First-principles data

Within ωB97X-D3(BJ), an intermediate of the gas-phase reaction Si(OCH3)3(CH2CH2CH3) + cyclo[NHSiH2NHSiH2] → Si(OCH3)2(CH2CH2CH3)(NHSiH2NHSiH2OCH3) (singlet, with both the old and the new bonds; second reactant: a molecular model of a silazane ring of two Si; surface modeled: silicon nitride) is found to have a Hirshfeld charge of the first reactant fragment of 0.04 e.